Computed values

At the r²SCAN+SOC level, CuMo2SbO8 (C2/c) (remark: The undoped crystal's own electrons and holes change the coefficient by 10 μV/K or more up to 10¹⁹ per cm³ at 600 K and up to 10²⁰ at 900 K, and the second set's often at heavier doping and lower temperature too. Those values, of which some even have their sign reversed, hang on the gap, and on giving electrons and holes the same relaxation time. r2SCAN usually makes a gap too narrow. HSE06 gives these bands a gap of 1.51 eV; The holes are so heavy that they may hop rather than move in bands, which the calculation assumes) shows a undoped Seebeck coefficient with scattering by density of states (600 K) of -610 μV/K and a undoped Seebeck coefficient with scattering by density of states (900 K) of -426 μV/K.
At the r²SCAN+SOC level, B1 SrTe shows a undoped Seebeck coefficient with scattering by density of states (900 K) of -265 μV/K.
At the r²SCAN+SOC level, ThCr2B6 (Immm) (remark: The undoped crystal's own electrons and holes change the coefficient by 10 μV/K or more up to 10²¹ per cm³ at 300 K, up to 10²¹ at 600 K and up to 10²¹ at 900 K, and the second set's often at heavier doping and lower temperature too. Those values hang on the overlap, and on giving electrons and holes the same relaxation time. r2SCAN can close a real gap) shows a undoped Seebeck coefficient with scattering by density of states (300 K) of 9 μV/K, a undoped Seebeck coefficient with scattering by density of states (600 K) of 5 μV/K and a undoped Seebeck coefficient with scattering by density of states (900 K) of 4 μV/K.
According to r²SCAN+SOC, hexagonal ThRh2 (P63/mmc, No. 194) (remark: The undoped crystal's own electrons and holes change the coefficient by 10 μV/K or more up to 10²¹ per cm³ at 300 K, up to 10²¹ at 600 K and up to 10²¹ at 900 K, and the second set's often at heavier doping and lower temperature too. Those values, of which some even have their sign reversed, hang on the overlap, and on giving electrons and holes the same relaxation time. HSE06 gives these bands no gap) has a undoped Seebeck coefficient with scattering by density of states (300 K) of 38 μV/K, a undoped Seebeck coefficient with scattering by density of states (600 K) of 54 μV/K and a undoped Seebeck coefficient with scattering by density of states (900 K) of 43 μV/K.
At the HSE06+SOC level, monoclinic Ca5P8 (C2/m, No. 12) shows a undoped Seebeck coefficient with scattering by density of states (900 K) of -526 μV/K.
At the r²SCAN+SOC level, monoclinic RuPS (P21/c, No. 14) (remark: The undoped crystal's own electrons and holes change the coefficient by 10 μV/K or more up to 10¹⁸ per cm³ at 600 K and up to 10¹⁹ at 900 K, and the second set's often at heavier doping and lower temperature too. Those values hang on the gap, and on giving electrons and holes the same relaxation time. r2SCAN usually makes a gap too narrow. HSE06 gives these bands a gap of 1.23 eV) shows a undoped Seebeck coefficient with scattering by density of states (600 K) of 338 μV/K and a undoped Seebeck coefficient with scattering by density of states (900 K) of 187 μV/K.
At the HSE06+SOC level, tetragonal CaBi2O6 (P42/mnm, No. 136) shows a undoped Seebeck coefficient with scattering by density of states (600 K) of -839 μV/K and a undoped Seebeck coefficient with scattering by density of states (900 K) of -559 μV/K.
According to r²SCAN+SOC, monoclinic BaSe2 (C2/c, No. 15) (remark: The undoped crystal's own electrons and holes change the coefficient by 10 μV/K or more up to 10¹⁹ per cm³ at 900 K, and the second set's often at heavier doping and lower temperature too. Those values, of which some even have their sign reversed, hang on the gap, and on giving electrons and holes the same relaxation time. r2SCAN usually makes a gap too narrow. HSE06 gives these bands a gap of 1.58 eV) has a undoped Seebeck coefficient with scattering by density of states (600 K) of -830 μV/K and a undoped Seebeck coefficient with scattering by density of states (900 K) of -627 μV/K.
According to r²SCAN+SOC, BaAsS2 (P21/c) has a undoped Seebeck coefficient with scattering by density of states (900 K) of -632 μV/K.
According to r²SCAN+SOC, monoclinic NbP2 (C2/m, No. 12) (remark: The undoped crystal's own electrons and holes change the coefficient by 10 μV/K or more up to 10²⁰ per cm³ at 300 K, up to 10²¹ at 600 K and up to 10²¹ at 900 K, and the second set's often at heavier doping and lower temperature too. Those values, of which some even have their sign reversed, hang on the overlap, and on giving electrons and holes the same relaxation time. r2SCAN can close a real gap. HSE06 gives these bands no gap) has a undoped Seebeck coefficient with scattering by density of states (300 K) of -37 μV/K, a undoped Seebeck coefficient with scattering by density of states (600 K) of -36 μV/K and a undoped Seebeck coefficient with scattering by density of states (900 K) of -30 μV/K.
According to r²SCAN+SOC, Ca2N2F (C2/c) (remark: The undoped crystal's own electrons and holes change the coefficient by 10 μV/K or more up to 10²¹ per cm³ at 300 K, up to 10²¹ at 600 K and up to 10²¹ at 900 K, and the second set's often at heavier doping and lower temperature too. Those values, of which some even have their sign reversed, hang on the overlap, and on giving electrons and holes the same relaxation time. r2SCAN can close a real gap. HSE06 gives these bands no gap) has a undoped Seebeck coefficient with scattering by density of states (300 K) of 5 μV/K, a undoped Seebeck coefficient with scattering by density of states (600 K) of 8 μV/K and a undoped Seebeck coefficient with scattering by density of states (900 K) of 9 μV/K.
At the r²SCAN+SOC level, tetragonal AgAl3As2Te2 (P-4m2, No. 115) (remark: The undoped crystal's own electrons and holes change the coefficient by 10 μV/K or more up to 10¹⁸ per cm³ at 900 K, and the second set's often at heavier doping and lower temperature too. Those values hang on the gap, and on giving electrons and holes the same relaxation time. r2SCAN usually makes a gap too narrow. HSE06 gives these bands a gap of 1.46 eV) shows a undoped Seebeck coefficient with scattering by density of states (600 K) of -890 μV/K and a undoped Seebeck coefficient with scattering by density of states (900 K) of -586 μV/K.
At the r²SCAN+SOC level, Ca4BiSbO (I4mm) (remark: The undoped crystal's own electrons and holes change the coefficient by 10 μV/K or more up to 10¹⁸ per cm³ at 900 K, and the second set's often at heavier doping and lower temperature too. Those values hang on the gap, and on giving electrons and holes the same relaxation time. r2SCAN usually makes a gap too narrow. HSE06 gives these bands a gap of 1.09 eV) shows a undoped Seebeck coefficient with scattering by density of states (600 K) of -231 μV/K and a undoped Seebeck coefficient with scattering by density of states (900 K) of -187 μV/K.
At the HSE06+SOC level, Sr3SnSe4 (P4/mmm) shows a undoped Seebeck coefficient with scattering by density of states (600 K) of 42 μV/K and a undoped Seebeck coefficient with scattering by density of states (900 K) of 29 μV/K.
At the r²SCAN+SOC level, orthorhombic SbSBr (Pnma, No. 62) shows a undoped Seebeck coefficient with scattering by density of states (900 K) of -892 μV/K.
At the HSE06+SOC level, orthorhombic BiInTe (Pnma, No. 62) shows a undoped Seebeck coefficient with scattering by density of states (300 K) of -522 μV/K, a undoped Seebeck coefficient with scattering by density of states (600 K) of -266 μV/K and a undoped Seebeck coefficient with scattering by density of states (900 K) of -177 μV/K.